Calculated properties

We ran r²SCAN+D4 on ordered HgSe0.25Te0.75 (R3m) ((0001) in-plane biaxial strain of -4.5%) and found that its energy relative to the unstrained cell is 32.93 meV/atom and its mean in-plane stress, positive in tension is -3.501 GPa. When MgZn2O3 (Imm2) ((001) in-plane biaxial strain of -0.8%) is calculated with PET-OMAD-S (machine-learned potential), the energy relative to the unstrained cell is 0.509 meV/atom and the mean in-plane stress, positive in tension is -0.864 GPa. We ran PET-OMAD-S (machine-learned potential) on ZrTaSi2 (P21/m) (uniaxially strained by -1.6% along [001]) and found that its energy relative to the unstrained cell is 2.657 meV/atom and its uniaxial stress, positive in tension is -3.060 GPa. We ran SevenNet-0+D3(BJ) (machine-learned potential) on Ca3Ga2O5Cl2 (I4/mmm) (uniaxially strained by -1% along [110]) and found that its energy relative to the unstrained cell is 0.822 meV/atom and its uniaxial stress, positive in tension is -1.896 GPa. We ran r²SCAN+D3(BJ)-ATM on ordered Hf0.5Ti0.5O2 (C2/m) ((010) in-plane biaxial strain of +1%) and found that its energy relative to the unstrained cell is 2.824 meV/atom and its mean in-plane stress, positive in tension is 3.453 GPa. We ran rigid-ion Morse (force field) on BaSrZrTiO6 (F-43m) (+2% biaxial strain in the (001) plane, other dimensions held) and found that its energy relative to the unstrained cell is 12.21 meV/atom and its mean in-plane stress, positive in tension is 6.853 GPa. We ran LDA on AlBN2 (R3m) ((0001)-plane biaxial strain: +1%, cell clamped out of plane) and found that its energy relative to the unstrained cell is 3.028 meV/atom and its mean in-plane stress, positive in tension is 6.082 GPa. We ran PBE+D3(BJ) on ordered Zr0.5Ti0.5SSe (P3m1) ((0001) in-plane biaxial strain of -1%) and found that its energy relative to the unstrained cell is 2.164 meV/atom and its mean in-plane stress, positive in tension is -1.366 GPa. We ran GFN1-xTB (tight binding) on Ga6PAs5 (P3m1) ((10-10) in-plane biaxial strain of -2.4%) and found that its energy relative to the unstrained cell is 10.46 meV/atom and its mean in-plane stress, positive in tension is -3.012 GPa. We ran Stillinger-Weber (force field) on ordered Cd0.25Hg0.25Zn0.5Te (Cm) (uniaxially strained by +1% along [010]) and found that its energy relative to the unstrained cell is 0.549 meV/atom and its uniaxial stress, positive in tension is 0.577 GPa. When a free-standing 2D crystal of ordered Sn0.5Ge0.5Sb2Te4 (uniaxially strained in-plane by -0.8%, normal to a shortest lattice vector) is calculated with PET-OMat-S (machine-learned potential), the energy relative to the unstrained cell is 0.228 meV/atom and the uniaxial stress, positive in tension is -0.381 N/m. We ran PET-OMat-S (machine-learned potential) on ordered In1.5Ga0.5O3 (R3) ((0001)-plane biaxial strain: -3%, cell clamped out of plane) and found that its energy relative to the unstrained cell is 30.83 meV/atom and its mean in-plane stress, positive in tension is -14.21 GPa. We ran PBEsol on Y2GeMoS8 (I-4m2) (-3% biaxial strain in the (001) plane) and found that its energy relative to the unstrained cell is 14.72 meV/atom and its mean in-plane stress, positive in tension is -3.419 GPa. We ran PBEsol+D3(BJ) on InSbSe2Te (R3m) ((0001) in-plane biaxial strain of +2%) and found that its energy relative to the unstrained cell is 4.733 meV/atom and its mean in-plane stress, positive in tension is 1.509 GPa. We ran SevenNet-0 (machine-learned potential) on Mo6SnS8 (R-3) ((10-10) in-plane biaxial strain of -0.8%) and found that its energy relative to the unstrained cell is 0.809 meV/atom and its mean in-plane stress, positive in tension is -0.839 GPa. We ran PBE on ordered Sn0.25Si0.25Ge0.5 (P-4m2) ((001)-plane biaxial strain: +2%, cell clamped out of plane) and found that its energy relative to the unstrained cell is 7.933 meV/atom and its mean in-plane stress, positive in tension is 2.457 GPa. When rock-salt zinc monoxide (Fm-3m) ((111) in-plane biaxial strain of +2%) is calculated with rigid-ion Morse (force field), the energy relative to the unstrained cell is 8.526 meV/atom and the mean in-plane stress, positive in tension is 7.286 GPa. We ran PET-OMAD-S (machine-learned potential) on AuCuSn2 (P-3m1) (uniaxial ε_[1-100] = +1.5%, ε⊥ = 0) and found that its energy relative to the unstrained cell is 1.536 meV/atom and its uniaxial stress, positive in tension is 1.600 GPa. We ran PET-OMat-S (machine-learned potential) on Tb2BiO2 (I4/mmm) ((100) in-plane biaxial strain of +1.5%) and found that its energy relative to the unstrained cell is 3.407 meV/atom and its mean in-plane stress, positive in tension is 1.729 GPa. We ran PBEsol on RbCl (Pm-3m) (-1% biaxial strain in the (110) plane) and found that its energy relative to the unstrained cell is 0.872 meV/atom and its mean in-plane stress, positive in tension is -0.416 GPa. We ran Stillinger-Weber (force field) on a free-standing 2D crystal of ordered W0.5Mo0.5Te2 (biaxial in-plane strain ε = +2.4%) and found that its energy relative to the unstrained cell is 13.28 meV/atom and its mean in-plane stress, positive in tension is 2.291 N/m. We ran Tersoff (force field) on ordered Si0.5Ge0.5 (Imm2) ((001) in-plane biaxial strain of -1%) and found that its energy relative to the unstrained cell is 2.503 meV/atom and its mean in-plane stress, positive in tension is -1.788 GPa. When ordered Hf0.5Ti0.5S2 (P2/m) (under +2.25% shear between [010] and [001]) is calculated with rev-vdW-DF2, the energy relative to the unstrained cell is 2.000 meV/atom and the shear stress is 1.416 GPa. When tetragonal copper cadmium germanium selenide ((001)-plane biaxial strain: -3.6%, cell clamped out of plane) is calculated with PBEsol, the energy relative to the unstrained cell is 30.07 meV/atom. We ran PBEsol on FeCoSi4 (R-3m) (uniaxial ε_[1-100] = +2.4%, ε⊥ = 0) (remark: doubtful) and found that its energy relative to the unstrained cell is 5.490 meV/atom. We ran PET-OMat-S (machine-learned potential) on HfZrTiN3 (P3m1) ((0001) in-plane biaxial strain of +1%) and found that its energy relative to the unstrained cell is 2.890 meV/atom and its mean in-plane stress, positive in tension is 4.113 GPa. When CsKH6SnO6 (R3) ((0001) in-plane biaxial strain of +2%) is calculated with PBE, the energy relative to the unstrained cell is 0.163 meV/atom and the mean in-plane stress, positive in tension is 0.270 GPa. When CoNi3Si8 (P4/mmm) ((001) in-plane biaxial strain of +1%) is calculated with PET-OMAD-S (machine-learned potential), the energy relative to the unstrained cell is 1.740 meV/atom and the mean in-plane stress, positive in tension is 2.151 GPa. We ran rigid-ion Morse (force field) on ordered Mg0.5Zn0.5O (P3m1) (uniaxially strained by +0.8% along [0001]) and found that its energy relative to the unstrained cell is 0.179 meV/atom and its uniaxial stress, positive in tension is 0.594 GPa. We ran PBEsol on In3P2Sb (P3m1) ((0001) in-plane biaxial strain of +1%) and found that its energy relative to the unstrained cell is 1.613 meV/atom and its mean in-plane stress, positive in tension is 1.119 GPa. We ran r2SCAN on ordered NiSi0.25Ge0.75 (Pmn21) (uniaxial ε_[001] = +3%, ε⊥ = 0) (remark: doubtful) and found that its energy relative to the unstrained cell is 6.981 meV/atom. We ran PBEsol on K4CdP2 (R-3m) (+1.6% uniaxial strain along [11-20]) and found that its energy relative to the unstrained cell is 0.707 meV/atom and its uniaxial stress, positive in tension is 0.403 GPa.